First-principles data

1. amorphous SiO2 with 1.4 free OH per nm², etch step (*O)3Si(OH) + HF(g) + H2O(g) → (*O)2SiF(OH) + *OH + H2O(g) (HF breaking the Si-O back bond, with H2O as the proton's relay), at the Si that starts bonded to O at 1.62, O at 1.63, O at 1.65 and O at 1.66 Å, whose 1.66 Å bond breaks, 1.45 nm² cell: r²SCAN+rVV10 (remark: not checked against measurements; one patch of a glass that a learned potential made; one site of one small amorphous model; the surface is metastable, as it has a lower form) energy change on co-adsorbing the two unreacted molecules (negative means bound) -1.34 eV
2. F-Ge(100) surface (2×1, 1 F on each dimer atom), etch step (*Ge)2(*GeF)GeF + H2O(g) + H2O(g) → (*Ge)2(*GeF)Ge(OH) + HF(g) + H2O(g) (H2O replacing F, with a second H2O as the proton's relay), 1.28 nm² surface cell: r²SCAN+rVV10 (remark: not checked against measurements) energy change on co-adsorbing the two unreacted molecules (negative means bound) -1.55 eV, ΔE (separated reactants → separated products) 0.16 eV, final-state energy relative to the separated reactants (products still adsorbed) -1.36 eV, ΔE for desorbing both volatile reaction products 1.52 eV